Zn6HfSc2 (P6/mmm) | MACE-MPA-0 (machine-learned potential) | bulk elastic modulus 83 GPa
Cs5F4Cl (C2/m), +2.25% shear strain between [100] and [010] | hybrid DFT (HSE06) | calculated band-gap energy 6.54 eV